Computed values

formula	space group	method	result
La$_3$Pd$_5$Si	Imma	r²SCAN	minimum Pd–Si interatomic distance 2.48 Å; minimum La–Pd interatomic distance 2.98 Å
Ag3SnTe4	Pmn21	r2SCAN+rVV10	minimum Ag–Te interatomic distance 2.73 Å; minimum Sn–Te interatomic distance 2.78 Å
Mn$_6$NiPt	P4/mmm	r²SCAN	nearest-neighbour spacing d(Mn–Mn) 2.65 Å; minimum Mn–Ni interatomic distance 2.65 Å; minimum Mn–Pt interatomic distance 2.65 Å
Ag3Mo2O8	Cmce	r²SCAN	minimum Mo–O interatomic distance 1.77 Å; minimum Ag–O interatomic distance 2.18 Å
V$_6$O$_{11}$	Cmcm	r2SCAN+U	minimum V–O interatomic distance 1.70 Å
HfZnAl	P6$_3$/mmc	r²SCAN	minimum Zn–Al interatomic distance 2.49 Å; minimum Hf–Zn interatomic distance 2.95 Å
NaSbTeS	R3m	r2SCAN+rVV10	minimum Sb–S interatomic distance 2.83 Å; minimum Na–S interatomic distance 2.86 Å; minimum Sb–Te interatomic distance 3.02 Å
Pd$_7$Pt$_2$Bi$_2$	Imm2	r²SCAN	minimum Pd–Pt interatomic distance 2.74 Å; nearest-neighbour spacing d(Pd–Pd) 2.76 Å; minimum Pd–Bi interatomic distance 2.77 Å
In$_3$Se	R$\bar{3}$m	r2SCAN+rVV10	minimum In–Se interatomic distance 2.90 Å; nearest-neighbour spacing d(In–In) 3.08 Å
CeIn$_2$GaI$_6$	R3	r2SCAN+U	minimum Ce–I interatomic distance 3.14 Å; minimum Ga–I interatomic distance 3.25 Å; minimum In–I interatomic distance 3.46 Å
Sc4PtAu3	Pmm2	r²SCAN	minimum Sc–Pt interatomic distance 2.69 Å; minimum Sc–Au interatomic distance 2.77 Å
C$_{15}$H$_{14}$F$_2$N$_2$Si	P$\bar{1}$	r2SCAN+rVV10	minimum H–C interatomic distance 1.08 Å; nearest-neighbour spacing d(N–N) 1.26 Å; nearest-neighbour spacing d(C–C) 1.33 Å; minimum Si–F interatomic distance 1.61 Å
MnCr2F8	I-42m	r2SCAN+U	minimum Cr–F interatomic distance 1.87 Å; minimum Mn–F interatomic distance 2.07 Å
Y$_3$SbS$_6$	Cmc2$_1$	r²SCAN	minimum Sb–S interatomic distance 2.50 Å; minimum Y–S interatomic distance 2.72 Å
C$_{12}$H$_{32}$Br$_2$NiO$_4$S$_6$	P$\bar{1}$	r2SCAN+rVV10	minimum H–O interatomic distance 0.97 Å; minimum H–C interatomic distance 1.09 Å; minimum C–S interatomic distance 1.81 Å; minimum H–Br interatomic distance 2.30 Å; minimum Ni–S interatomic distance 2.36 Å
MnPd$_5$Ag$_2$	I4/mmm	r²SCAN	minimum Mn–Pd interatomic distance 2.74 Å; nearest-neighbour spacing d(Pd–Pd) 2.74 Å; nearest-neighbour spacing d(Ag–Ag) 2.80 Å